According to WC, rhombohedral ZnMg6S7 (R-3m) has a harmonic mean of the directional hole effective masses of 0.881 m₀. According to rVV10, cubic ZrTe2 (zirconium ditelluride) (Pa-3) has an energy difference ΔE with respect to the octahedral 1T phase of 261.2 meV per atom. At the PBEsol level, tetragonal Al3Ca2As3 (P4mm) shows a mean atomic volume of 20.0 Å³/atom. At the PBE level, tetragonal Ga5CoEr (P4/mmm) shows a density of 7.885 g/cm³, an average nearest-neighbour interatomic distance of 2.620 Å, a unit cell dimension a of 4.222 Å, a cell parameter along the c axis of 6.792 Å and an average nearest-neighbor distance at the 12-coordinate Er site of 2.979 Å. In experiments on it, a = 4.181, c = 6.756 Å (HoCoGa5 type). At the PET-OMAD-S (machine-learned potential) level, monoclinic W2TiTa2C5 (C2/m) (remark: without LO-TO splitting) shows a highest Γ-point phonon frequency of 726 cm-1. At the PBE+D3(BJ) level, trigonal PtSn2Se6 (P-3m1) shows a mean atomic volume of 23.4 Å³/atom. According to r2SCAN, tetragonal SnInTe2 (P4/mmm) (biaxial ε∥ = +1%, (001) plane) has a frequency of the lowest Γ-point optical mode (negative values denote imaginary frequencies) of 16.29 cm-1. According to HSE06@PBE, monoclinic GaAlIn2N4 (Pm) has a calculated smallest valence-to-conduction band gap at the same k-point of 1.620 eV. According to PET-OMAD-S+D3(BJ) (machine-learned potential), tetragonal NbAs (niobium arsenide) (I41md) has a frequency of the lowest Γ-point optical mode (negative values denote imaginary frequencies) of 146.4 cm-1. At the PBE level, In2AlGaMg2O8 (Pm) (+2% uniaxial strain along [001]) shows an electron effective mass m* of 0.27 m₀. According to LDA, rhombohedral Hg4MgO5 (R3m) has an E_f of -1.01 eV atom⁻¹. At the PBE level, hexagonal Ag3Li (P63/mmc) shows an E_f of -0.15 eV atom⁻¹. According to PBE, hexagonal GaAuSc (P63mc) (biaxial ε∥ = -0.8%, (0001) plane) has a calculated energy band gap of 0.00 eV. According to PBE, orthorhombic Sn4Ga5Co2La3 (Immm) has a unit cell dimension a of 4.353 Å, a b-axis lattice constant of 11.01 Å and a cell parameter along the c axis of 12.87 Å. According to MACE-MPA-0 (machine-learned potential), cubic RbCaCl3 (rubidium calcium chloride) (Pm-3m) (remark: without LO-TO splitting) has a highest Γ-point phonon frequency of 247 cm-1. According to revTPSS, rhombohedral VTaLi2O6 (R-3) (remark: doubtful) has a harmonic mean of the directional hole effective masses of 1.789 m₀. At the PET-OMAD-S (machine-learned potential) level, rhombohedral InScAl2N4 (R3m) shows a compression modulus of 220 GPa. According to WC, trigonal Zn3CdMg2Se6 (P3m1) (biaxial ε∥ = -1%, (11-20) plane) has a harmonic mean of the directional hole effective masses of 0.413 m₀, an energy relative to the unstrained structure of 1.236 meV per atom and a half-trace of the in-plane stress tensor (compression negative) of -0.774 GPa. According to PBE+D3(BJ), trigonal Bi3Te2Se (P3m1) (biaxial ε∥ = -1.6%, (0001) plane) has a unit cell dimension a of 4.294 Å, a cell parameter along the c axis of 23.73 Å, a density of 8.422 g/cm³, an average nearest-neighbour interatomic distance of 3.025 Å, a min. Te–1NN distance of 3.045 Å and a maximum first-shell bond length around tellurium of 3.468 Å. At the rev-vdW-DF2 level, tetragonal GeSnO2 (P4mm) shows a mean atomic volume of 16.0 Å³/atom. At the revPBE level, PdPtF6 (R-3) shows a N(E) within ~0.2 eV of EF of 1.179 states/eV per atom. At the PBEsol level, rhombohedral SnGeSe2 (R-3m) (+2.4% axial strain in the [11-20] direction) shows a mean atomic volume of 24.1 Å³/atom. At the PBEsol level, orthorhombic Fe2BaSe3 (Cmcm) shows an E_f of -0.76 eV atom⁻¹. According to PBE, tetragonal Ni2MnCo2Al5 (P4/mmm) has a magnetization M of 0.16 μ_B/atom. According to PBEsol, orthorhombic Sn3Au12Sb (Pmm2) has a density of 15.89 g/cm³, an average nearest-neighbour interatomic distance of 2.900 Å, a unit cell dimension a of 4.956 Å, a b-axis lattice constant of 5.945 Å and an average nearest-neighbor distance at the 12-coordinate Au site of 2.972 Å. According to rigid-ion Morse (force field), orthorhombic Zr2SrBaO6 (Amm2) (remark: doubtful; without LO-TO splitting) has a highest Γ-point phonon frequency of 871 cm-1. According to LDA, L12 Pd3V (remark: not the ground state) has a N(E) within ~0.2 eV of EF of 1.210 states/eV per atom, a mean magnitude of the group velocity on the Fermi surface of 2.209 10⁵ m/s, a DOS spin polarization near EF of 89.00 % and a maximum local spin moment of 1.431 Bohr magnetons. According to PBEsol, monoclinic CeGeO4 (cerium(IV) germanate) (C2/c) (lattice fixed to that of CeHfO4) has a calculated energy band gap of 1.31 eV. At the PBEsol level, KMgH3 (Pm-3m) (+1.5% biaxial strain in the (001) plane) shows an energy relative to the unstrained structure of 1.013 meV per atom and a half-trace of the in-plane stress tensor (compression negative) of 1.160 GPa. According to PBE, rhombohedral TaLi2SbO6 (R-3) has a density of 6.340 g/cm³, an average nearest-neighbour interatomic distance of 1.985 Å, a unit cell dimension a of 5.202 Å, a cell parameter along the c axis of 13.83 Å and an average nearest-neighbor distance at the 3-coordinate Li site of 1.981 Å. According to PBE, tetragonal V2CN (P4/mmm) (biaxial ε∥ = -2.4%, (110) plane) has an εzz (z normal to the (110) plane) of 1.128 %. According to PBEsol, δ1-molybdenum mononitride has a density of 9.207 g/cm³, an average nearest-neighbour interatomic distance of 2.168 Å, a unit cell dimension a of 2.846 Å, a cell parameter along the c axis of 2.827 Å and a minimum nearest-neighbour distance for Mo of 2.168 Å. Experimentally, it has a = 2.87, c = 2.81 Å (Bh). Experimentally, MoN (hexagonal) has a density of 9.2 g/cm³ (298 K).